Computed values

r²SCAN+rVV10 run on trigonal Ca₂Au₆Sb in #164 (remark: doubtful: it includes the strain energy of another functional's geometry) finished: formation enthalpy = -0.53 eV per atom
hybrid DFT (HSE06) run on tetragonal CaRu₂As₂ in #139 (remark: doubtful: it includes the strain energy of another functional's geometry) finished: formation enthalpy = -0.82 eV per atom
hybrid DFT (HSE06) run on cubic TaW₇ in #200 finished: formation enthalpy = 0.14 eV per atom
DFT (r2SCAN) run on monoclinic Ge₂SeO₃ in #4 finished: formation enthalpy = -1.34 eV per atom
DFT (r2SCAN) run on Ti4In in Immm finished: formation enthalpy = -0.11 eV per atom
PET-MAD-S 1.6 (machine-learned potential) run on monoclinic Ga₂Al₆As₆BiSb in #8 finished: formation enthalpy = -0.40 eV per atom
PET-OMat-S (machine-learned potential) run on Ti5Pd6Al in Immm finished: formation enthalpy = -0.60 eV per atom
DFT-LDA run on majindeite (Mg₂Mo₃O₈) (remark: doubtful: it includes the strain energy of another functional's geometry) finished: formation enthalpy = -2.42 eV per atom